Computed values

Task: estimate the optB88-vdW//rev-vdW-DF2 result for CH$_{3}$CH(CH$_{3}$)OH* → CH$_{3}$C(CH$_{3}$)OH* + H* on Ir(111) already carrying 2.9 × 10¹⁴ CH$_{2}$CHCH$_{2}$/cm² (periodic surface cell of 1.03 square nanometres) (remark: the same calculation in rev-vdW-DF2 missed its lab check on clean surfaces' barriers; the layer rearranges into a higher form than its reference, and a lower one may exist).
Answer: transition-state energy relative to the adsorbed reactant 1.15 eV, energy of the activated complex relative to the reactant in the gas phase 0.55 eV and TS energy shift, covered minus clean surface, gas-referenced 0.61 eV